DFT results

r2SCAN+rVV10 run on sulvanite-type copper tantalum telluride finished: calculated minimum direct band gap = 1.75 eV, calculated SOC-corrected band gap = 1.16 eV
DFT-r2SCAN run on Ba2Ca2Ni3C5 in #12, (20-1) facet, terminated by a half-occupied layer of NiC over Ba finished: surface energy γ = 1.14 J m-2
DFT-HSE06 run on ilmenite-type MgGeO3 in R-3, (01-12) surface, ending in O over O and Mg, from the bulk band edges finished: ionization energy = 8.02 eV
DFT-HSE06 run on MnTi3S8 in #166 finished: calculated Eg (1L) = 0.56 eV